Calculated properties

transition-state theory on PBEsol with r2SCAN+rVV10's prefactor gives a homoepitaxial Cu adatom at a close-packed step of Cu(100), Al solute atoms sitting in every other site of the step edge (remark: the same calculation in r2SCAN+rVV10 missed its lab check on barriers; the added element's arrangement is assumed) a hopping rate per path along the step edge, at its foot, at 25 °C of 5.4e+06 s⁻¹, a hopping rate per path along the step edge, at its foot, at 100 °C of 8e+07 s⁻¹, a hopping rate per path along the step edge, at its foot, at 250 °C of 1.7e+09 s⁻¹ and a hopping rate per path along the step edge, at its foot, at 400 °C of 9.6e+09 s⁻¹.